Relaxed structures from a DFT study of these cases:
- an O vacancy with added NH near the interface of nitrided SiO2 on the polar faces of 4H-SiC
- an O vacancy near the interface of nitrided SiO2 on the polar faces of 4H-SiC

They can include metastable forms and reference structures, such as a clean host or a free molecule. Learned potentials proposed many of the starting structures, and made any amorphous part.

A periodic cell (C83H4N14O61Si122), relaxed in r2SCAN:
284
Lattice="11.0972 0 0 -0.4268 11.089 0 -0.4669 -0.38 26.8402" pbc="T T T"
C 7.979 0.696 0.549
C 2.019 2.053 0.717
C 3.279 7.282 0.695
C 0.202 7.941 0.684
C 10.122 2.933 0.799
C 6.333 6.509 0.757
N 4.997 1.374 0.927
C 1.208 5.052 0.868
N 8.367 8.781 0.89
N 5.397 9.562 0.869
N 2.442 10.246 0.945
N 10.536 10.966 0.902
N 7.087 3.604 0.975
N 4.185 4.28 0.977
N 9.243 5.819 1.008
Si 9.721 1.13 1.312
Si 5.019 7.848 1.279
Si 1.986 8.546 1.331
Si 10.039 9.283 1.295
Si 7.096 10.003 1.256
Si 1.569 0.32 1.364
Si 6.674 1.898 1.352
Si 3.749 2.584 1.365
Si 0.756 3.326 1.428
Si 8.77 4.131 1.431
Si 5.834 4.772 1.439
Si 2.936 5.51 1.429
Si 8.041 7.071 1.405
Si 4.131 10.754 1.362
Si -0.166 6.244 1.466
C 9.676 1.131 3.217
C 6.701 1.854 3.245
C 4.985 7.769 3.198
C 1.983 8.494 3.231
C 10.118 9.236 3.213
C 7.121 10.026 3.186
C 1.569 0.376 3.255
C 3.703 2.588 3.263
C 0.737 3.33 3.297
C 8.824 4.085 3.301
C 5.847 4.824 3.307
C 2.873 5.56 3.298
C -0.127 6.284 3.319
C 7.972 7.053 3.281
C 4.133 10.731 3.251
Si 8.829 10.485 3.847
Si 6.268 0.137 3.877
Si 3.278 0.867 3.895
Si 0.292 1.602 3.89
Si 8.399 2.35 3.891
Si 5.415 3.086 3.903
Si 2.444 3.826 3.918
Si 10.539 4.558 3.925
Si 7.549 5.324 3.923
Si 4.573 6.06 3.906
Si 1.583 6.784 3.908
Si 9.683 7.535 3.906
Si 6.69 8.295 3.858
Si 3.702 9.004 3.861
Si 0.714 9.738 3.876
C 6.267 0.137 5.777
C 3.281 0.873 5.792
C 0.292 1.608 5.785
C 8.402 2.35 5.785
C 5.418 3.091 5.795
C 2.437 3.833 5.804
C 10.54 4.568 5.807
C 7.548 5.322 5.805
C 4.567 6.063 5.795
C 1.579 6.791 5.8
C 9.681 7.536 5.795
C 6.684 8.283 5.767
C 3.703 9.004 5.769
C 0.72 9.74 5.778
C 8.828 10.483 5.755
Si 1.574 0.376 6.409
Si 9.681 1.113 6.399
Si 6.696 1.857 6.412
Si 3.712 2.598 6.422
Si 0.726 3.335 6.416
Si 8.825 4.08 6.409
Si 5.839 4.824 6.417
Si 2.863 5.563 6.42
Si -0.133 6.303 6.412
Si 7.968 7.051 6.41
Si 4.984 7.785 6.414
Si 2.002 8.515 6.418
Si 10.108 9.261 6.406
Si 7.119 10 6.402
Si 4.133 10.728 6.409
C 1.578 0.379 8.298
C 9.683 1.114 8.283
C 6.695 1.861 8.3
C 3.711 2.603 8.31
C 0.724 3.341 8.302
C 8.82 4.087 8.287
C 5.832 4.825 8.303
C 2.86 5.562 8.306
C -0.136 6.309 8.296
C 7.967 7.052 8.301
C 4.98 7.78 8.307
C 2.001 8.516 8.317
C 10.109 9.267 8.298
C 7.118 10.001 8.297
C 4.133 10.727 8.305
Si -0.125 -0.1 8.937
Si 7.979 0.635 8.938
Si 4.988 1.365 8.938
Si 2.007 2.097 8.93
Si 10.096 2.843 8.891
Si 7.11 3.592 8.919
Si 1.151 5.084 8.914
Si 9.252 5.816 8.913
Si 6.258 6.55 8.937
Si 0.285 8.035 8.934
Si 8.402 8.78 8.932
Si 5.414 9.497 8.944
Si 4.131 4.329 8.952
Si 3.277 7.279 8.96
Si 2.427 10.24 8.953
C -0.115 -0.089 10.835
C 7.987 0.644 10.835
C 4.986 1.363 10.825
C 2.003 2.1 10.826
C 10.087 2.852 10.758
C 7.102 3.599 10.805
C 1.145 5.097 10.8
C 9.251 5.821 10.807
C 6.259 6.548 10.832
C 0.276 8.047 10.84
C 8.405 8.791 10.823
C 5.412 9.485 10.842
C 4.13 4.329 10.858
C 3.268 7.266 10.873
C 2.426 10.234 10.86
Si 0.698 3.354 11.31
Si 8.81 4.078 11.373
Si -0.139 6.325 11.423
Si 7.968 7.067 11.424
Si 1.584 0.381 11.512
Si 9.709 1.145 11.467
Si 6.693 1.874 11.453
Si 3.71 2.596 11.469
Si 5.843 4.828 11.475
Si 2.84 5.534 11.517
Si 4.977 7.756 11.498
Si 1.983 8.504 11.486
Si 10.103 9.299 11.473
Si 7.115 10.011 11.462
Si 4.145 10.726 11.465
C 0.661 3.395 13.134
C 6.697 1.897 13.303
C 3.709 2.586 13.349
C 8.805 4.096 13.271
C 7.967 7.083 13.285
C 7.113 10.023 13.342
C 4.159 10.703 13.348
C 9.752 1.179 13.351
C 5.87 4.838 13.387
C -0.16 6.342 13.398
C 4.958 7.725 13.42
C 1.964 8.477 13.369
C 10.099 9.334 13.377
C 1.614 0.385 13.464
C 2.818 5.476 13.469
Si 10.502 4.59 13.576
Si 7.6 5.364 13.902
Si 9.624 7.638 13.946
Si 3.683 8.989 13.932
Si 6.28 0.181 13.97
Si 3.362 0.861 14.001
Si 0.395 1.749 14.003
Si 8.43 2.381 14.015
Si 5.437 3.116 13.992
Si 2.299 3.668 13.995
Si 6.682 8.292 13.976
Si 8.799 10.579 13.974
Si 4.543 5.97 14.078
Si 1.571 6.733 14.08
Si 0.708 9.733 14.065
C 1.324 2.732 15.446
O 7.931 5.464 15.503
H 6.702 8.266 15.455
O 3.683 0.921 15.62
O 3.47 8.95 15.554
O 8.578 10.71 15.6
N 6.345 0.421 15.698
N 8.494 2.327 15.657
N 5.333 3.103 15.744
O 4.556 5.688 15.716
N 9.485 7.761 15.659
N 1.633 6.798 15.849
N 0.71 9.421 15.816
H 0.574 3.414 15.865
Si 8.007 0.85 16.207
Si 5.096 1.446 16.293
H 1.82 2.221 16.265
Si 2.115 8.448 16.29
Si 9.005 6.274 16.395
O 10.41 5.396 16.563
Si 5.012 4.482 16.74
Si 10.443 8.766 16.7
Si 0.613 6.235 17.152
O 6.136 5.152 17.71
O -0.008 7.639 17.699
O 7.925 0.741 17.799
O 8.302 6.657 17.767
O 2.551 8.432 17.819
O 4.922 1.51 17.91
O 3.923 3.924 17.852
O 9.744 9.648 17.86
Si 6.921 6.3 18.524
O 1.139 5.627 18.583
O 6.048 7.658 18.686
O 0.328 0.585 18.819
Si 4.015 2.572 18.761
O 2.537 1.954 18.983
Si 10.022 10.439 19.238
Si 7.643 0.34 19.306
Si 2.487 8.82 19.371
O 6.044 10.299 19.405
O 2.136 10.396 19.45
Si 1.749 0.704 19.594
Si 5.57 8.781 19.757
O 9.037 -0.251 19.851
O 7.444 5.757 19.945
Si 0.682 6.342 20.015
O 3.975 8.673 19.964
O 10.145 6.181 20.125
O 1.437 7.798 20.08
O 7.42 1.703 20.153
O 4.64 2.794 20.227
O -0.353 9.765 20.568
Si 8.812 5.484 20.768
O 8.944 3.86 20.901
O 1.402 0.845 21.186
O 6.223 8.373 21.176
Si 7.929 2.671 21.356
O 1.201 5.622 21.381
Si 5.137 2.592 21.747
Si 0.211 10.639 21.838
O 6.56 3.35 21.925
O 5.43 1.044 22.154
O 8.569 6.128 22.223
O 7.577 10.384 22.181
O 8.659 1.793 22.512
Si 6.588 9.163 22.522
O 10.52 -0.017 22.786
O 3.993 3.097 22.759
O 1.272 9.881 22.804
Si 8.967 0.282 23.01
Si 1.295 5.759 22.986
O 5.285 9.776 23.252
O 2.344 6.903 23.439
Si 5.274 0.211 23.532
O 1.835 4.352 23.542
Si 7.724 6.585 23.5
O 7.319 8.136 23.49
O 6.395 5.673 23.671
O -0.096 6.104 23.726
O 3.716 0.212 23.883
Si 3.186 3.64 24.037
Si 2.036 10.339 24.165
O 8.623 -0.017 24.584
O 4.584 7.295 24.693
O 6.139 0.841 24.773
O 4.195 4.659 24.788
Si 5.293 5.839 24.83
O 8.635 6.505 24.813
Si 2.987 7.503 24.786
O 2.571 9.038 24.939
O 1.501 0.111 25.131
O 2.642 2.516 25.069
Si 10.129 6.032 25.089
O -0.061 2.136 25.208
O 8.264 2.35 25.348
Si 7.598 0.846 25.51
O 9.988 4.451 25.462
Si 1.418 1.636 25.679
Si 9.729 2.894 25.818
O 2.521 6.684 26.119
O -0.291 7.132 26.115
O 6.126 5.85 26.21
H 0.787 4.676 26.618

A periodic cell (C83H4N14O61Si122, charge +1, net moment 1 μB), relaxed in r2SCAN:
284
Lattice="11.0972 0 0 -0.4268 11.089 0 -0.4669 -0.38 26.8402" pbc="T T T"
C 7.988 0.706 0.546
C 2.03 2.064 0.715
C 3.289 7.291 0.69
C 0.212 7.951 0.68
C 10.133 2.943 0.796
C 6.345 6.519 0.754
N 5.008 1.385 0.926
C 1.219 5.062 0.867
N 8.377 8.792 0.888
N 5.408 9.573 0.868
N 2.451 10.257 0.945
N 10.546 10.977 0.901
N 7.098 3.614 0.975
N 4.196 4.29 0.977
N 9.254 5.829 1.008
Si 7.106 10.015 1.249
Si 9.731 1.141 1.306
Si 6.684 1.909 1.347
Si 5.03 7.858 1.272
Si 1.996 8.556 1.324
Si 10.049 9.294 1.289
Si 1.579 0.331 1.358
Si 3.759 2.595 1.359
Si 0.766 3.336 1.423
Si 8.781 4.141 1.426
Si 5.845 4.783 1.435
Si 2.947 5.52 1.425
Si 8.053 7.081 1.399
Si 4.141 10.765 1.356
Si -0.155 6.254 1.462
C 9.686 1.142 3.216
C 6.711 1.866 3.244
C 4.995 7.78 3.195
C 1.993 8.505 3.228
C 10.128 9.247 3.212
C 7.131 10.037 3.184
C 4.143 10.743 3.248
C 1.579 0.388 3.253
C 3.713 2.6 3.262
C 0.747 3.341 3.296
C 8.835 4.095 3.3
C 5.857 4.835 3.307
C 2.883 5.571 3.297
C -0.117 6.294 3.318
C 7.983 7.063 3.279
Si 6.701 8.306 3.849
Si 8.84 10.497 3.841
Si 6.278 0.148 3.869
Si 3.287 0.879 3.888
Si 0.301 1.614 3.885
Si 8.409 2.361 3.886
Si 5.424 3.097 3.896
Si 2.454 3.837 3.912
Si 10.549 4.569 3.92
Si 7.561 5.335 3.918
Si 4.583 6.071 3.9
Si 1.593 6.795 3.902
Si 9.694 7.546 3.901
Si 3.712 9.014 3.853
Si 0.724 9.75 3.869
C 6.276 0.148 5.775
C 3.289 0.885 5.79
C 0.301 1.621 5.786
C 8.413 2.362 5.786
C 5.425 3.103 5.793
C 2.445 3.845 5.806
C 10.551 4.579 5.809
C 7.561 5.331 5.806
C 4.576 6.073 5.796
C 1.588 6.803 5.8
C 9.693 7.546 5.795
C 6.696 8.293 5.762
C 3.712 9.015 5.766
C 0.729 9.754 5.776
C 8.838 10.496 5.757
Si 1.584 0.39 6.402
Si 9.691 1.127 6.397
Si 6.705 1.869 6.402
Si 3.719 2.609 6.414
Si 0.735 3.346 6.411
Si 8.838 4.09 6.408
Si 5.851 4.835 6.407
Si 2.87 5.574 6.414
Si -0.122 6.313 6.409
Si 7.979 7.062 6.403
Si 4.995 7.797 6.401
Si 2.01 8.529 6.407
Si 10.119 9.272 6.399
Si 7.129 10.01 6.391
Si 4.143 10.74 6.397
C 1.587 0.395 8.301
C 9.693 1.131 8.292
C 6.702 1.876 8.295
C 3.717 2.615 8.313
C 0.735 3.352 8.309
C 8.837 4.096 8.298
C 5.847 4.837 8.3
C 2.865 5.575 8.313
C -0.124 6.317 8.304
C 7.979 7.063 8.299
C 4.992 7.794 8.298
C 2.007 8.532 8.311
C 10.119 9.277 8.296
C 7.127 10.011 8.289
C 4.14 10.741 8.3
Si -0.117 -0.092 8.93
Si 7.983 0.645 8.921
Si 4.998 1.376 8.921
Si 2.01 2.112 8.93
Si 10.117 2.858 8.904
Si 7.125 3.604 8.914
Si 4.148 4.343 8.931
Si 1.155 5.086 8.92
Si 9.262 5.828 8.913
Si 6.27 6.564 8.925
Si 3.289 7.302 8.933
Si 0.294 8.045 8.928
Si 8.411 8.792 8.922
Si 5.421 9.512 8.931
Si 2.434 10.255 8.943
C -0.109 -0.083 10.828
C 7.982 0.653 10.812
C 4.998 1.375 10.819
C 10.115 2.864 10.8
C 7.124 3.613 10.808
C 4.15 4.346 10.844
C 1.153 5.09 10.836
C 9.263 5.832 10.813
C 6.27 6.565 10.825
C 3.282 7.302 10.846
C 0.284 8.052 10.841
C 8.411 8.804 10.818
C 5.413 9.503 10.835
C 2.011 2.113 10.852
C 2.429 10.251 10.856
Si 9.694 1.136 11.437
Si 6.707 1.888 11.441
Si 3.734 2.606 11.421
Si 0.717 3.35 11.381
Si 8.832 4.096 11.388
Si 2.868 5.584 11.436
Si -0.136 6.334 11.434
Si 7.978 7.082 11.419
Si 7.116 10.023 11.447
Si 1.583 0.383 11.515
Si 5.867 4.846 11.463
Si 4.993 7.779 11.484
Si 1.988 8.524 11.474
Si 10.108 9.305 11.466
Si 4.145 10.74 11.46
C 9.706 1.158 13.288
C 6.702 1.908 13.294
C 3.745 2.611 13.348
C 8.839 4.099 13.291
C 7.978 7.095 13.282
C 7.099 10.032 13.328
C 4.144 10.736 13.348
C 0.719 3.366 13.36
C 5.898 4.857 13.378
C 2.868 5.567 13.398
C -0.146 6.347 13.406
C 4.971 7.754 13.41
C 1.974 8.493 13.358
C 10.101 9.34 13.373
C 1.597 0.389 13.467
Si 2.455 3.827 13.655
Si 10.517 4.609 13.682
Si 7.625 5.378 13.902
Si 9.629 7.65 13.949
Si 3.689 9.013 13.929
Si 6.271 0.195 13.966
Si 3.329 0.878 14.014
Si 0.271 1.626 14.042
Si 8.43 2.373 13.996
Si 5.488 3.143 14.001
Si 6.692 8.308 13.971
Si 8.779 10.571 13.954
Si 4.597 6.011 14.064
Si 1.574 6.771 14.069
Si 0.711 9.731 14.065
O 7.941 5.471 15.503
H 6.708 8.281 15.45
O 3.48 8.969 15.548
O 3.65 0.995 15.622
N 8.48 2.311 15.642
O 8.558 10.704 15.58
N 6.323 0.433 15.692
N 5.356 3.124 15.74
O 4.551 5.695 15.69
N 9.488 7.768 15.658
C 0.324 1.878 15.841
N 1.661 6.793 15.83
N 0.723 9.41 15.809
Si 7.991 0.832 16.207
Si 5.087 1.472 16.294
H 0.211 2.861 16.285
Si 2.134 8.449 16.289
Si 9.022 6.276 16.394
O 10.439 5.387 16.502
H 0.363 1.075 16.566
Si 5.017 4.503 16.739
Si 10.456 8.763 16.701
Si 0.634 6.225 17.137
O 6.138 5.181 17.696
O -0.001 7.62 17.679
O 7.926 0.732 17.794
O 3.919 3.933 17.833
O 8.332 6.639 17.773
O 2.565 8.416 17.813
O 4.923 1.529 17.906
O 9.782 9.659 17.858
Si 6.939 6.31 18.529
O 1.144 5.614 18.567
O 6.079 7.676 18.678
Si 4.012 2.587 18.764
O 0.329 0.591 18.854
O 2.542 1.957 18.989
Si 7.646 0.336 19.309
Si 10.034 10.431 19.258
Si 2.496 8.814 19.367
O 6.035 10.31 19.399
O 2.14 10.39 19.426
Si 1.765 0.702 19.608
O 9.033 -0.282 19.84
Si 5.581 8.787 19.757
O 7.453 5.753 19.944
Si 0.691 6.332 20.012
O 3.985 8.664 19.954
O 7.443 1.705 20.145
O 10.155 6.173 20.112
O 1.44 7.791 20.06
O 4.651 2.817 20.218
O -0.341 9.759 20.582
Si 8.823 5.483 20.77
O 8.957 3.86 20.898
O 1.436 0.828 21.202
O 6.237 8.382 21.171
Si 7.942 2.673 21.356
O 1.214 5.622 21.377
Si 5.145 2.603 21.743
O 6.572 3.354 21.916
Si 0.227 10.631 21.854
O 5.434 1.052 22.142
O 8.582 6.136 22.218
O 7.591 10.389 22.18
O 8.669 1.796 22.512
Si 6.599 9.169 22.521
O 10.532 -0.009 22.787
O 4.001 3.109 22.751
O 1.28 9.867 22.82
Si 8.978 0.286 23.013
Si 1.309 5.765 22.985
O 5.294 9.785 23.243
O 2.356 6.912 23.435
Si 5.281 0.219 23.524
O 1.847 4.36 23.544
Si 7.736 6.59 23.499
O 7.327 8.14 23.488
O 6.41 5.674 23.669
O -0.084 6.113 23.72
O 3.724 0.216 23.877
Si 3.198 3.646 24.036
Si 2.05 10.339 24.174
O 8.634 -0.011 24.586
O 4.599 7.297 24.691
O 6.149 0.85 24.763
O 4.21 4.66 24.788
Si 5.307 5.841 24.827
O 8.649 6.513 24.811
Si 3.002 7.507 24.784
O 2.592 9.043 24.95
O 1.515 0.115 25.137
O 2.655 2.521 25.066
Si 10.143 6.04 25.084
O -0.051 2.141 25.206
O 8.274 2.359 25.345
Si 7.606 0.856 25.504
O 10.002 4.459 25.461
Si 1.429 1.643 25.675
Si 9.74 2.903 25.812
O 2.534 6.685 26.116
O -0.278 7.14 26.113
O 6.141 5.854 26.209
H 0.798 4.686 26.617

A periodic cell (C83H4N14O61Si122, charge +1, net moment 1 μB), relaxed in r2SCAN:
284
Lattice="11.0972 0 0 -0.4268 11.089 0 -0.4669 -0.38 26.8402" pbc="T T T"
C 7.986 0.706 0.547
C 2.029 2.062 0.715
C 3.29 7.291 0.693
C 0.213 7.952 0.685
C 10.132 2.942 0.797
C 6.343 6.519 0.755
N 5.008 1.382 0.924
C 1.218 5.061 0.865
N 8.377 8.791 0.887
N 5.408 9.57 0.866
N 2.453 10.254 0.942
N 10.546 10.975 0.898
N 7.097 3.611 0.972
N 4.196 4.288 0.973
N 9.254 5.828 1.006
Si 9.731 1.139 1.308
Si 5.03 7.857 1.278
Si 1.997 8.555 1.329
Si 10.049 9.293 1.292
Si 7.106 10.011 1.252
Si 1.579 0.328 1.36
Si 6.683 1.907 1.351
Si 3.76 2.592 1.36
Si 0.766 3.335 1.424
Si 8.78 4.139 1.429
Si 5.845 4.78 1.434
Si 2.947 5.518 1.425
Si 8.052 7.08 1.4
Si 4.142 10.762 1.359
Si -0.155 6.253 1.464
C 9.686 1.138 3.214
C 6.712 1.861 3.244
C 4.997 7.778 3.198
C 1.996 8.502 3.229
C 10.129 9.243 3.209
C 7.132 10.033 3.185
C 4.145 10.738 3.25
C 1.581 0.383 3.251
C 3.715 2.596 3.26
C 0.748 3.338 3.293
C 8.834 4.092 3.298
C 5.859 4.833 3.303
C 2.885 5.568 3.295
C -0.116 6.292 3.317
C 7.983 7.061 3.278
Si 8.84 10.491 3.842
Si 6.279 0.145 3.875
Si 3.29 0.874 3.888
Si 0.303 1.609 3.882
Si 8.41 2.357 3.886
Si 5.429 3.094 3.896
Si 2.456 3.833 3.91
Si 10.55 4.566 3.919
Si 7.56 5.333 3.917
Si 4.586 6.068 3.901
Si 1.595 6.791 3.904
Si 9.693 7.543 3.901
Si 6.702 8.302 3.855
Si 3.713 9.011 3.859
Si 0.725 9.743 3.87
C 6.279 0.143 5.781
C 3.293 0.879 5.788
C 0.303 1.613 5.778
C 8.415 2.356 5.784
C 5.435 3.099 5.789
C 2.451 3.84 5.798
C 10.553 4.574 5.802
C 7.561 5.33 5.802
C 4.583 6.069 5.793
C 1.591 6.797 5.797
C 9.691 7.543 5.791
C 6.698 8.288 5.769
C 3.714 9.01 5.773
C 0.73 9.742 5.773
C 8.839 10.485 5.753
Si 1.585 0.376 6.393
Si 9.693 1.115 6.387
Si 6.71 1.865 6.409
Si 3.731 2.606 6.405
Si 0.739 3.34 6.402
Si 8.837 4.09 6.399
Si 5.855 4.83 6.413
Si 2.879 5.569 6.409
Si -0.124 6.31 6.403
Si 7.982 7.056 6.409
Si 4.998 7.791 6.41
Si 2.011 8.519 6.414
Si 10.121 9.264 6.404
Si 7.132 10.004 6.399
Si 4.144 10.735 6.406
C 1.588 0.373 8.281
C 9.694 1.112 8.273
C 6.71 1.869 8.307
C 3.736 2.611 8.292
C 0.74 3.344 8.291
C 8.832 4.097 8.278
C 5.851 4.83 8.309
C 2.881 5.57 8.294
C -0.129 6.317 8.285
C 7.984 7.054 8.309
C 4.996 7.786 8.31
C 2.009 8.52 8.32
C 10.123 9.268 8.305
C 7.13 10.002 8.302
C 4.143 10.735 8.312
Si -0.113 -0.098 8.928
Si 7.992 0.636 8.926
Si 5 1.374 8.931
Si 2.038 2.087 8.885
Si 10.098 2.845 8.86
Si 7.135 3.602 8.925
Si 4.147 4.336 8.939
Si 1.166 5.103 8.884
Si 9.271 5.816 8.922
Si 6.276 6.556 8.936
Si 3.291 7.288 8.95
Si 0.296 8.03 8.944
Si 8.416 8.78 8.933
Si 5.424 9.503 8.942
Si 2.433 10.243 8.949
C 10.09 2.845 10.716
C -0.105 -0.087 10.843
C 7.994 0.641 10.834
C 4.993 1.376 10.842
C 2.049 2.079 10.757
C 7.142 3.607 10.829
C 1.166 5.115 10.752
C 9.274 5.815 10.828
C 6.278 6.557 10.841
C 8.419 8.789 10.834
C 4.149 4.34 10.858
C 3.282 7.281 10.865
C 0.283 8.028 10.86
C 5.417 9.494 10.854
C 2.426 10.238 10.87
Si 0.734 3.346 11.152
Si 9.716 1.155 11.433
Si 6.708 1.881 11.42
Si 8.872 4.08 11.422
Si 7.994 7.059 11.432
Si 1.593 0.402 11.5
Si 3.707 2.615 11.456
Si 5.869 4.835 11.463
Si 2.843 5.553 11.482
Si -0.119 6.289 11.483
Si 4.987 7.761 11.492
Si 1.986 8.505 11.488
Si 10.123 9.289 11.474
Si 7.125 10.006 11.452
Si 4.14 10.733 11.462
C 0.734 3.337 12.881
C 9.735 1.178 13.347
C 6.674 1.882 13.31
C 8.905 4.07 13.34
C 8 7.07 13.303
C 7.118 10.016 13.349
C 3.688 2.63 13.4
C 5.906 4.841 13.397
C 2.82 5.515 13.427
C -0.129 6.264 13.446
C 4.968 7.73 13.428
C 1.967 8.495 13.38
C 10.118 9.32 13.389
C 4.135 10.721 13.367
C 1.595 0.428 13.507
Si 6.259 0.15 13.939
Si 0.365 1.85 13.908
Si 8.423 2.378 13.907
Si 5.424 3.134 13.923
Si 2.2 3.76 13.898
Si -0.376 4.4 13.899
Si 7.671 5.347 13.92
Si 3.678 8.987 13.943
Si 8.817 10.557 13.948
Si 3.332 0.898 14.008
Si 4.54 5.97 14.044
Si 9.679 7.593 13.964
Si 6.702 8.268 13.979
Si 1.563 6.745 14.089
Si 0.719 9.75 14.084
C 0.726 3.315 15.207
O 7.931 5.458 15.546
H 6.714 8.266 15.461
O 3.639 1.034 15.646
N 8.181 2.256 15.614
O 3.479 8.961 15.569
O 8.591 10.723 15.596
N 6.3 0.373 15.704
O 4.509 5.633 15.693
N 9.496 7.784 15.677
N 5.545 3.1 15.811
N 0.732 9.435 15.834
H 6.598 3.058 15.933
N 1.632 6.799 15.87
Si 7.933 0.674 16.246
Si 5.058 1.374 16.342
H 0.712 3.294 16.296
Si 2.128 8.441 16.313
Si 8.977 6.329 16.437
O 10.346 5.45 16.703
Si -0.63 8.782 16.714
Si 4.977 4.553 16.798
Si 0.605 6.256 17.186
O 0.029 7.686 17.73
O 7.903 0.732 17.821
O 3.885 3.872 17.794
O 6.095 5.191 17.758
O 8.208 6.774 17.758
O 2.602 8.411 17.836
O 4.916 1.492 17.94
O 9.746 9.681 17.85
O 1.155 5.645 18.606
Si 6.881 6.368 18.568
O 5.952 7.68 18.731
Si 3.98 2.559 18.78
O 0.263 0.633 18.851
O 2.505 1.96 18.972
Si 10.007 10.442 19.252
Si 7.62 0.334 19.355
Si 2.457 8.836 19.378
O 5.997 10.327 19.416
O 2.073 10.408 19.372
Si 1.706 0.715 19.592
Si 5.514 8.815 19.81
O 8.576 10.792 19.852
O 7.442 5.795 19.953
Si 0.679 6.355 20.036
O 3.924 8.745 20.035
O 7.431 1.725 20.146
O 10.139 6.199 20.117
O 1.416 7.819 20.095
O 4.628 2.816 20.218
O -0.358 9.78 20.574
Si 8.811 5.512 20.78
O 8.929 3.885 20.893
O 1.413 0.843 21.19
O 6.208 8.404 21.199
Si 7.923 2.698 21.364
O 1.194 5.633 21.394
Si 5.123 2.611 21.753
O 6.545 3.374 21.907
Si 0.208 10.647 21.852
O 5.426 1.065 22.151
O 8.574 6.156 22.23
O 7.564 10.415 22.182
O 8.65 1.817 22.512
Si 6.587 9.189 22.549
O 3.971 3.12 22.744
O 10.51 0.01 22.778
O 1.264 9.886 22.813
Si 8.959 0.306 23.018
Si 1.293 5.778 23.001
O 5.285 9.802 23.273
O 2.344 6.923 23.439
Si 5.269 0.238 23.541
Si 7.731 6.606 23.515
O 7.333 8.16 23.5
O 1.829 4.371 23.559
O 6.403 5.691 23.666
O -0.103 6.127 23.726
O 3.707 0.234 23.87
Si 3.181 3.656 24.043
Si 2.038 10.351 24.17
O 8.616 -0.002 24.585
O 4.593 7.306 24.677
O 6.138 0.875 24.771
O 4.206 4.666 24.779
Si 5.299 5.851 24.827
O 8.638 6.52 24.826
Si 2.997 7.519 24.786
O 2.589 9.056 24.938
O 1.501 0.121 25.133
O 2.648 2.523 25.066
Si 10.134 6.046 25.097
O -0.056 2.147 25.204
O 8.271 2.365 25.345
Si 7.596 0.867 25.517
O 9.996 4.462 25.458
Si 1.421 1.646 25.681
Si 9.737 2.906 25.818
O 2.536 6.695 26.116
O -0.278 7.144 26.116
O 6.131 5.863 26.206
H 0.797 4.686 26.615
